Simulation summary

We ran DFT (r2SCAN) on Ni at the Σ7 (0001) twist GB in hcp Ru (substitutional at the most compressed Ru site, one solute per 1.33 nm²) (remark: this method missed its lab check) and found that its solute binding energy relative to a substitutional site in bulk Ru, negative if bound is -0.14 eV.